TiF (titanium(I) fluoride) (No. 166)
functional: rVV10
density of states within about 0.2 eV of the Fermi level: 0.366 states/eV per atom
mean Fermi velocity: 1.482 10⁵ m/s

BaSr (No. 221)
functional: HSE03
density of states within about 0.2 eV of the Fermi level: 1.343 states/eV per atom
mean Fermi velocity: 2.645 10⁵ m/s

Au₂AgZn₄ (No. 166)
functional: r2SCAN meta-GGA
density of states within about 0.2 eV of the Fermi level: 0.259 states/eV per atom

Zr₂Mo₃N₅ (No. 187)
functional: optB88-vdW
density of states within about 0.2 eV of the Fermi level: 0.429 states/eV per atom

MoPd₄ (No. 87), +1% (001) biaxial strain
functional: SCAN
density of states within about 0.2 eV of the Fermi level: 0.776 states/eV per atom

Ta₂Pt₃ (No. 139)
functional: r2SCAN meta-GGA
density of states within about 0.2 eV of the Fermi level: 0.524 states/eV per atom
shear modulus (Hill average): 102.0 GPa
Young's modulus (Hill average): 270.0 GPa
elastic constant C11: 436.7 GPa
elastic constant C12: 127.8 GPa
elastic constant C13: 192.3 GPa

Cu₂HgPbTe₄ (No. 121)
functional: DFT (PBEsol)
density of states within about 0.2 eV of the Fermi level: 0.296 states/eV per atom
shear modulus (Hill average): 15.68 GPa
Young's modulus (Hill average): 42.46 GPa
elastic constant C11: 61.09 GPa
elastic constant C12: 42.22 GPa
elastic constant C13: 41.90 GPa

In3Ga2Bi5 (R3m)
functional: r2SCAN meta-GGA
density of states within about 0.2 eV of the Fermi level: 0.077 states/eV per atom

HfTiMnIr (No. 99)
functional: MS-PBEl
density of states within about 0.2 eV of the Fermi level: 0.204 states/eV per atom
mean Fermi velocity: 3.908 10⁵ m/s

ScAuAg₂ (No. 139)
functional: HSE06 hybrid DFT
density of states within about 0.2 eV of the Fermi level: 0.292 states/eV per atom
mean Fermi velocity: 7.514 10⁵ m/s

Ga₄SSe₃Te₂ (No. 160)
functional: vdW-DF
density of states within about 0.2 eV of the Fermi level: 0.264 states/eV per atom

MoIr (P4/mmm)
functional: HSEsol
density of states within about 0.2 eV of the Fermi level: 0.353 states/eV per atom
mean Fermi velocity: 9.879 10⁵ m/s

AlB₂ (aluminium diboride) (No. 191), +2.4% [112̄0] uniaxial strain
functional: DFT-LDA
density of states within about 0.2 eV of the Fermi level: 0.122 states/eV per atom
energy relative to the unstrained cell: 8.138 meV/atom
uniaxial stress, positive in tension: 12.71 GPa

1T-vanadium(IV) telluride (No. 164), strained +6.75% in shear between [11̄00] and [112̄0]
functional: TM
density of states within about 0.2 eV of the Fermi level: 0.510 states/eV per atom
mean Fermi velocity: 3.044 10⁵ m/s
spin polarisation near the Fermi level: 55.88 %
largest spin moment on one atom: 1.367 μB

TiMoSi (No. 129)
functional: DFT (PBEsol)
density of states within about 0.2 eV of the Fermi level: 0.667 states/eV per atom

Si5C3 (R3m), +2% uniaxial strain along [0001], other dimensions held
functional: WC
density of states within about 0.2 eV of the Fermi level: 0.173 states/eV per atom

Nb₅Si (No. 65)
functional: DFT (PBEsol)
density of states within about 0.2 eV of the Fermi level: 0.864 states/eV per atom
Drude plasma energy (mean over directions): 3.939 eV
resistivity times mean free path, ρλ (mean over directions): 11.86 10⁻¹⁶ Ω m²

InTiZnGa (No. 47)
functional: r2SCAN meta-GGA
density of states within about 0.2 eV of the Fermi level: 0.288 states/eV per atom
mean Fermi velocity: 6.740 10⁵ m/s
Drude plasma energy (mean over directions): 4.912 eV
resistivity times mean free path, ρλ (mean over directions): 15.74 10⁻¹⁶ Ω m²

TiW2C2 (Immm), on the lattice of TiV2C2
functional: r2SCAN meta-GGA
density of states within about 0.2 eV of the Fermi level: 0.519 states/eV per atom
Drude plasma energy (mean over directions): 5.246 eV
resistivity times mean free path, ρλ (mean over directions): 8.939 10⁻¹⁶ Ω m²

TaAl₄ (No. 166)
functional: MS1
density of states within about 0.2 eV of the Fermi level: 0.463 states/eV per atom

Ca₂GaAl (No. 160)
functional: HISS
density of states within about 0.2 eV of the Fermi level: 0.414 states/eV per atom
mean Fermi velocity: 4.740 10⁵ m/s

MgYPd₄ (No. 216)
functional: r2SCAN meta-GGA
density of states within about 0.2 eV of the Fermi level: 0.402 states/eV per atom
shear modulus (Hill average): 46.89 GPa
Young's modulus (Hill average): 125.6 GPa
elastic constant C11: 180.4 GPa
elastic constant C12: 105.6 GPa
elastic constant C44: 54.55 GPa

Sc₂ZrIn (No. 123), -1% (001) biaxial strain
functional: r2SCAN+D3(BJ)-ATM
density of states within about 0.2 eV of the Fermi level: 0.853 states/eV per atom
mean Fermi velocity: 3.135 10⁵ m/s
energy relative to the unstrained cell: 1.125 meV/atom
mean in-plane stress, positive in tension: -0.639 GPa

PbSiGe₂ (No. 12)
functional: optPBE-vdW
density of states within about 0.2 eV of the Fermi level: 0.082 states/eV per atom

Pd3Zn2Al (Cmmm), on the lattice of Cu3Zn2Al
functional: SOGGA
density of states within about 0.2 eV of the Fermi level: 0.376 states/eV per atom

SrNi2Cd (R-3m)
functional: HSE06 hybrid DFT
density of states within about 0.2 eV of the Fermi level: 0.357 states/eV per atom

CuGaSTe (No. 164)
functional: vdW-DF3-opt2
density of states within about 0.2 eV of the Fermi level: 0.658 states/eV per atom

Zn₂PtAg (No. 123)
functional: HISS+SOC
density of states within about 0.2 eV of the Fermi level: 0.223 states/eV per atom

Eu₂Fe₄AsP₃ (No. 38), in the Eu₂Pd₄AsP₃ lattice
functional: DFT (PBEsol)
remark: doubtful
density of states within about 0.2 eV of the Fermi level: 1.384 states/eV per atom

BaTaRuAs₂ (No. 119)
functional: HSE06 hybrid DFT
density of states within about 0.2 eV of the Fermi level: 0.387 states/eV per atom

Al (aluminium), -3.6% [111] uniaxial strain
functional: HSE06 hybrid DFT
density of states within about 0.2 eV of the Fermi level: 0.331 states/eV per atom
mean Fermi velocity: 16.98 10⁵ m/s
uniaxial stress, positive in tension: -3.451 GPa

NdInOSe₂ (No. 129), under an applied pressure of 1.5 GPa
functional: BEEF-vdW
density of states within about 0.2 eV of the Fermi level: 0.913 states/eV per atom
spin polarisation near the Fermi level: 98.90 %
largest spin moment on one atom: 2.923 μB